First-principles data

* orthorhombic LaY2PdPt2Sn3 [Amm2]: DFT-r2SCAN spectral width of the hyperbolic regime 0.00 eV, average interband dielectric loss factor ε″ over the 800–2500 nm band 27
* orthorhombic Mg3PtAg [Cmcm]: DFT-r2SCAN spectral width of the hyperbolic regime 0.00 eV, average interband dielectric loss factor ε″ over the 800–2500 nm band 36
* MnAuSn2 [P-3m1]: DFT-r2SCAN spectral width of the hyperbolic regime 0.00 eV, average interband dielectric loss factor ε″ over the 800–2500 nm band 50
* hexagonal SrAu2Zn3 [P6/mmm]: DFT-r2SCAN spectral width of the hyperbolic regime 0.00 eV, average interband dielectric loss factor ε″ over the 800–2500 nm band 30
* orthorhombic LaAu2Zn5 [Immm]: DFT-r2SCAN spectral width of the hyperbolic regime 0.00 eV, average interband dielectric loss factor ε″ over the 800–2500 nm band 41
* rhombohedral La2Pt6SnB [R-3m]: DFT-r2SCAN spectral width of the hyperbolic regime 0.00 eV, average interband dielectric loss factor ε″ over the 800–2500 nm band 30
* LaHf4Se8 [R-3m]: r2SCAN+rVV10 spectral width of the hyperbolic regime 0.81 eV, average interband dielectric loss factor ε″ over the 800–2500 nm band 3.3
* Sr2In3Ga5 [P-4m2]: DFT-r2SCAN spectral width of the hyperbolic regime 0.00 eV, average interband dielectric loss factor ε″ over the 800–2500 nm band 32
* monoclinic Y4CPSe2 [P2/m]: DFT-r2SCAN spectral width of the hyperbolic regime 0.01 eV, average interband dielectric loss factor ε″ over the 800–2500 nm band 1.1
* tetragonal Sc5MgNi4 [P4/mmm]: DFT-r2SCAN spectral width of the hyperbolic regime 0.00 eV, average interband dielectric loss factor ε″ over the 800–2500 nm band 19
* Au2SnAs [R-3m]: DFT-r2SCAN spectral width of the hyperbolic regime 0.00 eV, average interband dielectric loss factor ε″ over the 800–2500 nm band 62
* La6Ir2Pt [P-31m]: DFT-r2SCAN spectral width of the hyperbolic regime 0.00 eV, average interband dielectric loss factor ε″ over the 800–2500 nm band 35
* orthorhombic Sc6MgNi2 [Immm]: DFT-r2SCAN spectral width of the hyperbolic regime 0.00 eV, average interband dielectric loss factor ε″ over the 800–2500 nm band 40
* YMgAg4 [C2/m]: DFT-r2SCAN spectral width of the hyperbolic regime 0.00 eV, average interband dielectric loss factor ε″ over the 800–2500 nm band 27
* BaPd2SnAs [I4/mmm]: DFT-r2SCAN spectral width of the hyperbolic regime 0.00 eV, average interband dielectric loss factor ε″ over the 800–2500 nm band 26
* tetragonal Mg5PtIn [P4/mmm]: DFT-r2SCAN spectral width of the hyperbolic regime 0.00 eV, average interband dielectric loss factor ε″ over the 800–2500 nm band 36
* rhombohedral Y8NSe3S4 [R-3m]: DFT-r2SCAN spectral width of the hyperbolic regime 0.00 eV, average interband dielectric loss factor ε″ over the 800–2500 nm band 29
* NiRh3Ga2 [P4/mmm]: DFT-r2SCAN spectral width of the hyperbolic regime 0.00 eV, average interband dielectric loss factor ε″ over the 800–2500 nm band 27
* Sr2Pd4GeSi3 [P-4m2]: DFT-r2SCAN spectral width of the hyperbolic regime 0.00 eV, average interband dielectric loss factor ε″ over the 800–2500 nm band 39
* tetragonal TaCoGa2 [P4/mmm]: DFT-r2SCAN spectral width of the hyperbolic regime 0.00 eV, average interband dielectric loss factor ε″ over the 800–2500 nm band 39
* orthorhombic Nb5Ga [Cmmm]: DFT-r2SCAN spectral width of the hyperbolic regime 0.00 eV, average interband dielectric loss factor ε″ over the 800–2500 nm band 55
* Ni2RhSe6 [C2/m]: r2SCAN+rVV10 spectral width of the hyperbolic regime 0.00 eV, average interband dielectric loss factor ε″ over the 800–2500 nm band 40
* rhombohedral BaPtCuGa [R3m]: DFT-r2SCAN spectral width of the hyperbolic regime 0.00 eV, average interband dielectric loss factor ε″ over the 800–2500 nm band 21
* monoclinic Ag5Al4 [C2/m]: DFT-r2SCAN spectral width of the hyperbolic regime 0.00 eV, average interband dielectric loss factor ε″ over the 800–2500 nm band 43